Simulation summary

| formula | system | functional | remark | electronic energy of the fourth transition state relative to the separated reactants (2 H transfers) [kJ/mol] | electronic energy of the fourth intermediate relative to the separated reactants (with the bond whole and a new group other than water on the metal) [kJ/mol] | electronic energy of the fifth transition state relative to the separated reactants (Zr-O breaks) [kJ/mol] |
|---|---|---|---|---|---|---|
| Zr–O scission by 2 HF(aq) in the Zr(OH)3-OZr(OH)3 cluster representing ZrO2 | 3 further explicit waters, etchant at 1 mol/L, its parts already together, a path on which the metal first binds the new group | ωB97M-V/SMD//B3LYP-D4 | this method missed its lab check; includes the metal's uptake of water; the metal may hold too few waters; forms with a further bridge, which can be much lower, were left out | -206.2 | -223.6 | -213.7 |